Calculated properties

[r²SCAN] CaAg4P2 (space group No. 166): electric field gradient (EFG) Vzz at calcium nuclei = -0.01 ×10²¹ V/m², electric field gradient (EFG) Vzz at phosphorus nuclei = 0.81 ×10²¹ V/m², EFG asymmetry parameter η at the P site = 0.00
[r²SCAN] Sr2IrAgC (space group No. 123): electric field gradient (EFG) Vzz at strontium nuclei = -12.9 ×10²¹ V/m², EFG asymmetry parameter η at the Sr site = 0.17, Sr quadrupolar coupling magnitude = 94.8 MHz, highest Sr NQR frequency = 15.8 MHz, electric field gradient (EFG) Vzz at silver nuclei = -1.90 ×10²¹ V/m², EFG asymmetry parameter η at the Ag site = 0.00
[r²SCAN] Tm3Ni6Si2 (space group No. 229): electric field gradient (EFG) Vzz at nickel nuclei = 2.03 ×10²¹ V/m², EFG asymmetry parameter η at the Ni site = 0.50, Ni quadrupolar coupling magnitude = 7.95 MHz, highest Ni NQR frequency = 4.14 MHz, electric field gradient (EFG) Vzz at silicon nuclei = 0.01 ×10²¹ V/m²
[r²SCAN] AcGeF7 (space group No. 11): electric field gradient (EFG) Vzz at actinium nuclei = 25.0 ×10²¹ V/m², EFG asymmetry parameter η at the Ac site = 0.59, electric field gradient (EFG) Vzz at germanium nuclei = -1.23 ×10²¹ V/m², EFG asymmetry parameter η at the Ge site = 0.54, Ge quadrupolar coupling magnitude = 5.82 MHz, highest Ge NQR frequency = 0.946 MHz